DFT results

With r2SCAN+U, we obtain for HgCr2O7 (P21) a crystallographic density Dx of 3.96 g/cm3 and an E_hull (compound itself excluded from the hull) of 28 meV/atom.
With r2SCAN meta-GGA, we obtain for Al4Ge3O12 (C2/c) a crystallographic density Dx of 4.55 g/cm3, an E_hull (compound itself excluded from the hull) of 40 meV/atom and a crystal binding energy relative to isolated atoms of 5.74 eV/atom.
Calculations on beta-tungsten monocarbide (spin polarisation off) with r2SCAN meta-GGA yield a crystallographic density Dx of 15.65 g/cm3, a crystal binding energy relative to isolated atoms of 7.48 eV/atom and an electronic density of states at the Fermi level N(EF) of 0.498 per eV per atom. As measured, WC (hexagonal, P-6m2) has a cohesive energy of 8.31 eV per atom (atomization energy from thermochemical data at 298 K). As measured, WC (simple hexagonal, P-6m2) has a density of 15.7 g/cm³.
With r2SCAN+rVV10, we obtain for Pb3VO4(PO4) (R3m, rhombohedral) a crystallographic density Dx of 7.67 g/cm3, an E_hull (compound itself excluded from the hull) of 17 meV/atom and a crystal binding energy relative to isolated atoms of 5.19 eV/atom.
With r2SCAN+rVV10, we obtain for LiH4F5 (I4/m) a crystallographic density Dx of 2.17 g/cm3, an E_hull (compound itself excluded from the hull) of 48 meV/atom and a crystal binding energy relative to isolated atoms of 3.50 eV/atom.
With DFT (PBEsol), we obtain for CrPdP (P-62m, hexagonal) a crystallographic density Dx of 7.73 g/cm3, an E_hull (compound itself excluded from the hull) of 176 meV/atom and an electronic density of states at the Fermi level N(EF) of 0.37 per eV per atom.
Calculations on VCoP (Pnma, orthorhombic) with r2SCAN meta-GGA yield a crystallographic density Dx of 6.85 g/cm3, an E_hull (compound itself excluded from the hull) of -151 meV/atom, a crystal binding energy relative to isolated atoms of 5.10 eV/atom and an electronic density of states at the Fermi level N(EF) of 0.07 per eV per atom.
With r2SCAN meta-GGA, we obtain for Ta2S3 (P63/mmc, hexagonal) a crystallographic density Dx of 8.28 g/cm3, an E_hull (compound itself excluded from the hull) of -4 meV/atom, a crystal binding energy relative to isolated atoms of 6.17 eV/atom and an electronic density of states at the Fermi level N(EF) of 0.19 per eV per atom.
With r2SCAN meta-GGA, we obtain for LaScGe (P-62m, hexagonal) a crystallographic density Dx of 5.47 g/cm3, an E_hull (compound itself excluded from the hull) of 39 meV/atom, a crystal binding energy relative to isolated atoms of 4.74 eV/atom and an electronic density of states at the Fermi level N(EF) of 0.37 per eV per atom.
Calculations on RbTa8B2Te8 (Pmn21, orthorhombic) with r2SCAN meta-GGA yield a crystallographic density Dx of 7.94 g/cm3, an E_hull (compound itself excluded from the hull) of -21 meV/atom, a crystal binding energy relative to isolated atoms of 5.61 eV/atom and an electronic density of states at the Fermi level N(EF) of 0.45 per eV per atom.
Calculations on ordered CsI0.1Cl0.9 (P4/mmm, tetragonal) with r2SCAN+rVV10 yield a crystallographic density Dx of 4.18 g/cm3, an E_hull (compound itself excluded from the hull) of 8 meV/atom and a crystal binding energy relative to isolated atoms of 3.33 eV/atom.
Calculations on Ta17Se3S4 (P4mm, tetragonal) with r2SCAN+rVV10 yield a crystallographic density Dx of 13.45 g/cm3, an E_hull (compound itself excluded from the hull) of 104 meV/atom, a crystal binding energy relative to isolated atoms of 7.23 eV/atom and an electronic density of states at the Fermi level N(EF) of 0.45 per eV per atom.
Calculations on Zr3Si3TeSe2 (Cmm2) with r2SCAN meta-GGA yield a crystallographic density Dx of 5.73 g/cm3, an E_hull (compound itself excluded from the hull) of 9 meV/atom, a crystal binding energy relative to isolated atoms of 5.36 eV/atom and an electronic density of states at the Fermi level N(EF) of 0.16 per eV per atom.
With r2SCAN meta-GGA, we obtain for CsCo2Al9 (P6/mmm, hexagonal) a crystallographic density Dx of 3.77 g/cm3, an E_hull (compound itself excluded from the hull) of 7 meV/atom, a crystal binding energy relative to isolated atoms of 3.79 eV/atom and an electronic density of states at the Fermi level N(EF) of 0.29 per eV per atom.
Calculations on Ga6SnIO13F3 (Cm) with optB86b-vdW yield a crystallographic density Dx of 5.92 g/cm3 and an E_hull (compound itself excluded from the hull) of 50 meV/atom.
Calculations on NiCoSn2O6 (R-3) with r2SCAN+U yield a crystallographic density Dx of 6.63 g/cm3 and an E_hull (compound itself excluded from the hull) of 40 meV/atom.
Calculations on LiSiBO4 (I-4) with r2SCAN meta-GGA yield a crystallographic density Dx of 2.77 g/cm3, an E_hull (compound itself excluded from the hull) of -8 meV/atom and a crystal binding energy relative to isolated atoms of 6.17 eV/atom.
With r2SCAN meta-GGA, we obtain for ScFeP (P-62m, hexagonal) a crystallographic density Dx of 5.16 g/cm3, an E_hull (compound itself excluded from the hull) of 106 meV/atom, a crystal binding energy relative to isolated atoms of 5.05 eV/atom and an electronic density of states at the Fermi level N(EF) of 0.37 per eV per atom.
With r2SCAN meta-GGA, we obtain for Hf2Ta5Fe6 (R-3m, rhombohedral) a crystallographic density Dx of 13.39 g/cm3, an E_hull (compound itself excluded from the hull) of 55 meV/atom, a crystal binding energy relative to isolated atoms of 6.29 eV/atom and an electronic density of states at the Fermi level N(EF) of 0.77 per eV per atom.
With vdW-DF-cx, we obtain for Sb(SeO3)F3 (P-3, trigonal) a crystallographic density Dx of 4.28 g/cm3 and an E_hull (compound itself excluded from the hull) of 67 meV/atom.
With r2SCAN meta-GGA, we obtain for Dy3Ni13B2 (P6/mmm, hexagonal) a crystallographic density Dx of 9.43 g/cm3, an E_hull (compound itself excluded from the hull) of 3 meV/atom and an electronic density of states at the Fermi level N(EF) of 0.51 per eV per atom.
Calculations on Bi2SeS2 (P321, trigonal) with rev-vdW-DF2 yield a crystallographic density Dx of 6.57 g/cm3 and an E_hull (compound itself excluded from the hull) of 24 meV/atom.
Calculations on AgPd7O12 (P2/m, monoclinic) with r2SCAN meta-GGA yield a crystallographic density Dx of 7.62 g/cm3, an E_hull (compound itself excluded from the hull) of -2 meV/atom, a crystal binding energy relative to isolated atoms of 3.78 eV/atom and an electronic density of states at the Fermi level N(EF) of 0.26 per eV per atom.
With r2SCAN meta-GGA, we obtain for niobium digermanide (NbGe2) (Cmcm, orthorhombic) a crystallographic density Dx of 7.86 g/cm3, a crystal binding energy relative to isolated atoms of 4.90 eV/atom and an electronic density of states at the Fermi level N(EF) of 0.507 per eV per atom. In experiments on NbGe2 (CrSi2 type, P6222), the density is 8.2 g/cm³ (x-ray density).
With r2SCAN meta-GGA, we obtain for Ti2Ta2AlC3 (P63/mmc, hexagonal) a crystallographic density Dx of 8.84 g/cm3, a crystal binding energy relative to isolated atoms of 7.29 eV/atom and an electronic density of states at the Fermi level N(EF) of 0.274 per eV per atom.
Calculations on Mn2FeAlC (P4/mmm, tetragonal) with r2SCAN meta-GGA yield a crystallographic density Dx of 5.69 g/cm3, an E_hull (compound itself excluded from the hull) of 38 meV/atom, a crystal binding energy relative to isolated atoms of 4.60 eV/atom and an electronic density of states at the Fermi level N(EF) of 0.32 per eV per atom.
Calculations on Cr7C5 (Pnma) with DFT (PBEsol) yield a crystallographic density Dx of 6.93 g/cm3, an E_hull (compound itself excluded from the hull) of 37 meV/atom and an electronic density of states at the Fermi level N(EF) of 0.81 per eV per atom.
With r2SCAN+rVV10, we obtain for radium dichloride (RaCl2) (Pnma, orthorhombic) a crystallographic density Dx of 5.29 g/cm3, an E_hull (compound itself excluded from the hull) of -288 meV/atom and a crystal binding energy relative to isolated atoms of 4.40 eV/atom. Experiment gives it a density of 4.91 g/cm³.
Calculations on Ca4Rh7As6 (Im-3m, cubic) with r2SCAN meta-GGA yield a crystallographic density Dx of 7.61 g/cm3, an E_hull (compound itself excluded from the hull) of 9 meV/atom, a crystal binding energy relative to isolated atoms of 4.66 eV/atom and an electronic density of states at the Fermi level N(EF) of 0.38 per eV per atom.
With r2SCAN meta-GGA, we obtain for layered perovskite lanthanum dititanate (P21, monoclinic) a crystallographic density Dx of 5.76 g/cm3, an E_hull (compound itself excluded from the hull) of -27 meV/atom and a crystal binding energy relative to isolated atoms of 7.01 eV/atom. As measured, it has a density of 5.78 g/cm³ (monoclinic layered perovskite, theoretical density from unit cell).
With r2SCAN meta-GGA, we obtain for NdMgNi4 (F-43m) a crystallographic density Dx of 7.71 g/cm3, an E_hull (compound itself excluded from the hull) of -34 meV/atom and an electronic density of states at the Fermi level N(EF) of 0.56 per eV per atom.
With r2SCAN meta-GGA, we obtain for Ti8GaC4 (I4/m, tetragonal) a crystallographic density Dx of 4.80 g/cm3, an E_hull (compound itself excluded from the hull) of 54 meV/atom, a crystal binding energy relative to isolated atoms of 6.20 eV/atom and an electronic density of states at the Fermi level N(EF) of 0.59 per eV per atom.